Simulation summary

IrThP in P6_3/mmc by r2SCAN meta-GGA => calculated band gap 0.00 eV
CdK4P2 in R-3m by r2SCAN meta-GGA => net magnetic moment μ 0.00 μ_B/atom
InBi2NaS4 in Imma by r2SCAN+rVV10 => net magnetic moment μ 0.00 μ_B/atom
LiNbF6 in Fm-3m, gap: own, wavelength: 589, thickness: 500 by r2SCAN meta-GGA => calculated optical absorption edge minus bandgap 0.06 eV, calculated Kane energy E_P of the lowest direct interband transition 0.00 eV, polarization anisotropy of the absorption onset 0.00 eV, α at λ = 589 nm 0.00 per μm, theoretical maximum solar cell efficiency for a film 500 nm thick 0.0 %, index of refraction n for 589 nm light 1.56
BNH2 in R3m by r2SCAN+rVV10 => calculated smallest direct gap 6.07 eV
TcBa2NaH6 in Fm-3m by r2SCAN meta-GGA => volume per atom 13.6 Å3/atom
β-gallium(III) selenide by r2SCAN+rVV10, averaged at 300 K => average hole effective mass 0.67 m₀
Ta2ReS6 in Cm by rev-vdW-DF2 => formation energy per atom -1.03 eV/atom
calcium thiocyanate in C2/c by HSE06 hybrid DFT (remark: without LO-TO splitting) => highest phonon wavenumber at q = 0 (without LO–TO splitting) 2132 1/cm
Pt2Lu in Imma by r2SCAN meta-GGA => flat-surface solar absorptance 45 %, localised surface plasmon Q factor (−ε_1/ε_2) for 633 nm light 0.00, reflectance R at λ = 633 nm 50 %, visible light transmittance of a film 10 nm thick 18 %
AsTeCl in C2/m by r2SCAN+rVV10 => net magnetic moment μ 0.00 μ_B/atom
NbGaSr2O6 in I4/mmm by r2SCAN+rVV10 => net magnetic moment μ 0.00 μ_B/atom
NiCaAsH2 in Immm by r2SCAN meta-GGA => volume per atom 12.4 Å3/atom
ZrMgS2 in P4/mmm by DFT (PBEsol) => volume per atom 17.4 Å3/atom
Sn9CdSb2O24 in P2 by r2SCAN meta-GGA => r2SCAN electronic dielectric constant 4.27
dipotassium diselenide in P-62m by r2SCAN meta-GGA => net magnetic moment μ 0.00 μ_B/atom